Computed values

In-Zn-O in the amorphous phase (In:Zn at. ratio 1:5), Zn atom (with a share of the trapped electrons; neighbours O at 1.95, 1.95 and 2.03 Å; nearest metal Zn at 2.69 Å; 2.57 Å from the defect) at interstitial H (charge -1; as a hydroxyl; nearest metals Zn at 2.4 Å, Zn at 2.6 Å, Zn at 2.7 Å, Zn at 2.9 Å and Zn at 3.0 Å)
functional: DFT (r2SCAN)
remark: such values missed their lab check; a learned potential made the glass; it may ionize in a larger cell; metals trap two of the electrons, and in HSE06 such forms are almost never as stable as charge +1
C_Q(⁶⁷Zn): 23.1 MHz
EFG asymmetry parameter η: 0.78

In-Zn-O in the amorphous phase (In:Zn at. ratio 1:3), Zn atom (bonded to 5 O; 3.39 Å from the defect) at an O vacancy holding one H (charge +1; as H on metal; the missing O was bonded to 1 In and 3 Zn; nearest metals Zn at 1.8 Å, In at 2.1 Å, Zn at 2.5 Å, Zn at 2.6 Å and Zn at 2.9 Å)
functional: HSE06 on r²SCAN geometries
remark: such values missed their lab check; a learned potential made the glass; the sign means little, as η is near 1
C_Q(⁶⁷Zn): -20.9 MHz

Ga-Zn-O in the amorphous phase (Ga:Zn at. ratio 1:5), Zn atom (bonded to 4 O at 1.95 to 1.98 Å), defect-free, quenched sample 4
functional: r²SCAN with semicore states
remark: such values missed their lab check; a learned potential made the glass
C_Q(⁶⁷Zn): 14.4 MHz

Ga-Zn-O in the amorphous phase (Ga:Zn at. ratio 1:1), Zn atom (bonded to 3 O; to 4 O without the defect; 2.22 Å from the defect) at an O vacancy holding one H (charge +1; as H on metal; the missing O was bonded to 1 Ga and 2 Zn; nearest metals Ga at 1.7 Å, Zn at 2.0 Å, Zn at 2.2 Å, Zn at 2.9 Å and Zn at 3.8 Å)
functional: HSE06 on r²SCAN geometries
remark: such values missed their lab check; a learned potential made the glass
C_Q(⁶⁷Zn): 47.1 MHz

Ga-Zn-O in the amorphous phase (Ga:Zn at. ratio 1:2), Zn atom (bonded to 4 O at 1.94 to 2.02 Å) (the lower in coupling of 2 such), defect-free, quenched sample 7
functional: r²SCAN with semicore states
remark: such values missed their lab check; a learned potential made the glass
C_Q(⁶⁷Zn): -15.3 MHz